r2SCAN meta-GGA predicts that Mg6Ga10Al in P-31m has a spectral width of the hyperbolic regime of 0.00 eV and an average interband ε₂ between 800 and 2500 nm of 85.
r2SCAN meta-GGA gives AlCu₁₄Si in Amm2 a spectral width of the hyperbolic regime of 0.00 eV and an average interband ε₂ between 800 and 2500 nm of 40.
r2SCAN meta-GGA predicts that NiAuIn4 in P4/mmm has a spectral width of the hyperbolic regime of 0.00 eV and an average interband ε₂ between 800 and 2500 nm of 23.
r2SCAN meta-GGA gives Sn₂Au₂Ni in I4₁/amd a spectral width of the hyperbolic regime of 0.00 eV and an average interband ε₂ between 800 and 2500 nm of 47.